Calculated properties

Q: What does DFT-PBEsol give for F6FeY in C2/m?
A: The shortest interatomic distance is 1.926 Å.

Q: What does DFT-PBEsol give for Ca3Mg2Al7 in C2/m?
A: The shortest interatomic distance is 2.759 Å.

Q: What does DFT-HSE06 give for lanthanum orthoantimonate in C2/c?
A: The shortest interatomic distance is 1.916 Å.

Q: What does DFT-PBEsol give for Co2Ni3Pt5 in C2/m?
A: The shortest interatomic distance is 2.602 Å.

Task: estimate the DFT-r2SCAN result for Bi2Mg2Sr in C2/m.
Answer: shortest interatomic distance 2.940 Å

Task: estimate the DFT-PBEsol result for pentamagnesium digallide in C2/c.
Answer: shortest interatomic distance 2.767 Å

Q: What does DFT-r2SCAN give for La5YAs6 in C2/m?
A: The shortest interatomic distance is 3.007 Å.

Task: estimate the DFT-r2SCAN result for TiWNi2Si2 in P21/m.
Answer: shortest interatomic distance 2.266 Å

Task: estimate the DFT-r2SCAN result for AuAlS2 in P2/c.
Answer: shortest interatomic distance 2.335 Å

Q: What does DFT-r2SCAN give for La3Pt2Ge4 in C2/m?
A: The shortest interatomic distance is 2.458 Å.

Q: What does DFT-r2SCAN give for C3Hf2Nb2 in C2/m?
A: The shortest interatomic distance is 2.177 Å.

Task: estimate the DFT-r2SCAN result for Co5Pt2 in C2/m.
Answer: shortest interatomic distance 2.530 Å

Task: estimate the DFT-r2SCAN result for CaMg3Zn in P21/m.
Answer: shortest interatomic distance 2.765 Å

Q: What does DFT-r2SCAN give for CN2Nb3 in P21?
A: The shortest interatomic distance is 2.190 Å.

Q: What does DFT-HSE06 give for AsIn6P5 in C2?
A: The shortest interatomic distance is 2.554 Å.

Task: estimate the DFT-HSE06 result for LiNaO2Zn in C2/m.
Answer: shortest interatomic distance 1.906 Å